Simulation summary

When ordered In₀.₂₅Ga₀.₇₅Se (P3m1) is calculated with PBE+D3(BJ), the elastic stiffness c13 is 11.38 GPa, the elastic stiffness c33 is 35.16 GPa, the elastic stiffness c44 is 10.68 GPa and the Hill-averaged Poisson ratio is 0.244.